AlPdLi2 in F-43m, cubic by GGA-PBEsol -> modulus of rigidity 33 GPa, Young's modulus (Y) 86 GPa
Ga7PdCe2 in P4mm, tetragonal by r²SCAN -> cell volume per atom 20 Å³ per atom
ordered GaSb0.25As0.75 in P-43m, cubic by the study of doping limits (r2SCAN+rVV10, against HSE06's band edges) -> n-type doping limit below the CBM -0.52 eV, p-type pinning level E_pin − E_VBM -0.85 eV, min(n-type doping limit below CBM, p-type doping limit above VBM) -0.85 eV
BeZn3Se4 in I-42m, tetragonal by LDA -> density ρ 5.37 g/cm3, decomposition energy (negative if stable) 8 meV atom⁻¹
VTi2O5 in C2/c, monoclinic by HSE -> maximum on-site magnetic moment 2.07 μ_B, μ0M 0.00 T, energy by which FM order is favored over the best competing order -15 meV per magnetic atom
ordered Cd0.2Zn0.8O in I-4m2, tetragonal by derived from HSE06, and from the study of doping limits (r2SCAN, against HSE06's band edges) -> energy difference between the n-type and p-type doping limits 3.46 eV
GaRhTa in P6_3/mmc, hexagonal by r²SCAN -> formation enthalpy -0.6 eV per atom
Cu2MnTe2 in F-43m by r²SCAN -> density ρ 6.66 g/cm3, decomposition energy (negative if stable) 39 meV atom⁻¹, cohesive energy of the solid 3.36 eV per atom
corundum-type Mg4Ta2O9 in P-3c1, start: r²SCAN by GW (G₀W₀@r2SCAN) -> theoretical E_gap 7.0 eV
BeGeP2 in I-42d by r²SCAN -> high-frequency dielectric constant ε∞ (r2SCAN) 9.57
Li24Nb7AsO32 in R3m by HSE -> net magnetic moment μ 0.0 μ_B/atom
GaK3O3 in C2/m, monoclinic by an optimally tuned hybrid (PBE-based) -> tuned short-range Hartree–Fock exchange fraction 28.2 %, mean-square spread of the Wannier orbital chosen for optimal tuning 1.74 Å²
AuCuCs2Br6 in I4/mmm, tetragonal by r2SCAN+rVV10 -> density ρ 5.32 g/cm3, decomposition energy (negative if stable) -10 meV atom⁻¹, cohesive energy of the solid 2.92 eV per atom
ZnLa6Si2 in Immm, orthorhombic, nitrogen at an interstitial site (N_i) by r²SCAN -> binding energy of an extra nitrogen atom to the host lattice 3.17 eV, ΔV_rel(N_i) 2.3 Å3, change in total magnetic moment of the cell on adding one N atom 0.14 μ_B
RhSb16Si16Te47 in P1, triclinic by r2SCAN+rVV10 -> net magnetic moment μ 0.0 μ_B/atom
Ta5Se2 in I4/mmm, tetragonal by r2SCAN+rVV10 -> modulus of rigidity 48 GPa, Young's modulus (Y) 122 GPa
Bi2GeO5 in Cmc21 by r²SCAN -> modulus of rigidity 44.8 GPa, Young's modulus (Y) 110 GPa
In2MgCu2S5(100) surface in Cm, monoclinic by r²SCAN (remark: may be polar) -> surface energy γ 0.7 J m⁻²
huntite-type YGa3B4O12 by r²SCAN -> bulk elastic modulus 196 GPa
Zr32C31(100) surface in Pm-3m, cubic by r²SCAN -> ΔE_F* (r2SCAN) -3.016 eV
InPdPr(11-20) surface in P-62m, hexagonal by r²SCAN -> surface energy γ 1.1 J m⁻²
Ir6Sr4O19 in I23, cubic, element: O by r²SCAN -> average screening contribution to the O 1s shift -0.06 eV
In3Au3Ba in Pmmn, orthorhombic by r²SCAN -> modulus of rigidity 24 GPa, Young's modulus (Y) 66 GPa
LiAsN2 in Pna2_1, orthorhombic by r²SCAN -> modulus of rigidity 78 GPa, Young's modulus (Y) 190 GPa